| formula | symmetry | theory | result |
|---|---|---|---|
| orthorhombic Al5Ni6Mg | Immm | DFT-r2SCAN | avg. Bader charge (Mg) 1.59 e; avg. Bader charge (Ni) -1.76 e; avg. Bader charge (Al) 1.79 e |
| rock-salt PbTe | Fm-3m | r2SCAN+rVV10 | avg. Bader charge (Pb) 0.77 e; avg. Bader charge (Te) -0.77 e |
| Ag6AlSn | P4/mmm | DFT-r2SCAN | avg. Bader charge (Ag) -0.21 e; avg. Bader charge (Al) 1.01 e; avg. Bader charge (Sn) 0.25 e |
| tetragonal Ca5Ba | P4/mmm | DFT-r2SCAN | avg. Bader charge (Ba) 0.53 e; avg. Bader charge (Ca) -0.11 e |
| tetragonal Ir4Y5Si10 | P4/mbm | DFT-r2SCAN | avg. Bader charge (Y) 1.71 e; avg. Bader charge (Ir) -2.08 e; avg. Bader charge (Si) -0.02 e |
| hexagonal Pt5Y | P6/mmm | DFT-r2SCAN | avg. Bader charge (Y) 1.98 e; avg. Bader charge (Pt) -0.40 e |
| orthorhombic U2Cs5S4AtCl8 | Immm | r2SCAN+rVV10 | avg. Bader charge (Cs) 0.85 e; avg. Bader charge (U) 2.24 e; avg. Bader charge (S) -0.54 e; avg. Bader charge (At) -0.75 e; avg. Bader charge (Cl) -0.73 e |
| cubic SnZnZr6 | Pm-3 | DFT-r2SCAN | avg. Bader charge (Zr) 0.53 e; avg. Bader charge (Zn) -1.45 e; avg. Bader charge (Sn) -1.72 e |
| monoclinic Sn2Ga4Sr3 | C2/m | DFT-r2SCAN | avg. Bader charge (Sr) 1.38 e; avg. Bader charge (Ga) -0.56 e; avg. Bader charge (Sn) -0.94 e |
| monoclinic PdY2CaO6 | P2_1/c | DFT-r2SCAN | avg. Bader charge (Ca) 1.53 e; avg. Bader charge (Y) 2.23 e; avg. Bader charge (Pd) 1.49 e; avg. Bader charge (O) -1.25 e |
| cubic IrKCs2Cl6 | Fm-3m | r2SCAN+rVV10 | avg. Bader charge (Cs) 0.88 e; avg. Bader charge (K) 0.84 e; avg. Bader charge (Ir) 1.08 e; avg. Bader charge (Cl) -0.61 e |
| monoclinic C4H6MnN6O3 | P2_1/c | r2SCAN+rVV10 | avg. Bader charge (Mn) 1.61 e; avg. Bader charge (C) 1.79 e; avg. Bader charge (O) -1.25 e; avg. Bader charge (N) -1.46 e; avg. Bader charge (H) 0.63 e |
| rhombohedral ZnTi6C | R-3 | DFT-r2SCAN | avg. Bader charge (Ti) 0.65 e; avg. Bader charge (Zn) -1.45 e; avg. Bader charge (C) -2.46 e |
| Rb3Cd2Br7 | I4/mmm | r2SCAN+rVV10 | avg. Bader charge (Rb) 0.87 e; avg. Bader charge (Cd) 1.09 e; avg. Bader charge (Br) -0.69 e |
| orthorhombic SnAuSe | Pnma | r2SCAN+rVV10 | avg. Bader charge (Au) -0.29 e; avg. Bader charge (Sn) 0.95 e; avg. Bader charge (Se) -0.65 e |
| monoclinic VGaO3 | P2_1/m | r2SCAN+U | avg. Bader charge (Ga) 1.96 e; avg. Bader charge (V) 1.94 e; avg. Bader charge (O) -1.30 e |
| orthorhombic Al6GaAu2 | Immm | DFT-r2SCAN | avg. Bader charge (Au) -3.92 e; avg. Bader charge (Ga) -2.61 e; avg. Bader charge (Al) 1.74 e |
| tetragonal V4Cs2O9 | P4_2/m | r2SCAN+U | avg. Bader charge (Cs) 0.90 e; avg. Bader charge (V) 2.10 e; avg. Bader charge (O) -1.13 e |
| orthorhombic Ba5Ge2Te2 | Cmce | r2SCAN+rVV10 | avg. Bader charge (Ba) 1.24 e; avg. Bader charge (Ge) -1.67 e; avg. Bader charge (Te) -1.43 e |
| tetragonal Al2Cs2GeSi | P4mm | DFT-r2SCAN | avg. Bader charge (Cs) 0.65 e; avg. Bader charge (Al) 1.59 e; avg. Bader charge (Ge) -2.17 e; avg. Bader charge (Si) -2.31 e |
| hexagonal Nb4CuS8 | P6_3/mmc | DFT-r2SCAN | avg. Bader charge (Cu) 0.69 e; avg. Bader charge (Nb) 1.66 e; avg. Bader charge (S) -0.91 e |
| tetragonal InAu6Cu | P4/mmm | DFT-r2SCAN | avg. Bader charge (Cu) 0.41 e; avg. Bader charge (Au) -0.22 e; avg. Bader charge (In) 0.93 e |
| MnFe3Cr2(PO4)6 | P1 | r2SCAN+U | avg. Bader charge (Mn) 1.97 e; avg. Bader charge (Fe) 2.04 e; avg. Bader charge (Cr) 2.00 e; avg. Bader charge (P) 3.90 e; avg. Bader charge (O) -1.48 e |
| rhombohedral Bi4Ir | R-3m | r2SCAN+rVV10 | avg. Bader charge (Ir) -0.99 e; avg. Bader charge (Bi) 0.25 e |